compound; space group; system; theory; computed energy band gap [eV]; measured
YLa3O6; Cm; -; HSE06; 5.41; -
Nb2Ta3C5; C2/m; ε_biax = -1.2% in the (010) plane; AM05; 0.00; -
1T-HfS2; P-3m1; -; PBEsol; 0.76; band gap 1.9 eV
Li4SrSe2I2; P4/mmm; +1.5% shear strain between [001] and [100]; HSE06@PBE; 3.09; -
AlScY2Ba4Se10; Cm; -; PBEsol; 1.28; -
ZnHgBa2O4; P2; +4.5% biaxial strain in (100), no Poisson relaxation; PBE; 1.47; -
CaBaF4; R-3m; -; SCAN; 7.09; -
SnSi3; P3m1; -; SCAN; 0.20; -
BeBaS2; P3m1; -; HSE03; 1.92; -
Cu7NaO4; C2/m; -; HSE06; 2.37; -
AlGaScN3; P3m1; -; r2SCAN; 3.02; -
MgB2Si2; Pnnm; -; rSCAN; 0.00; -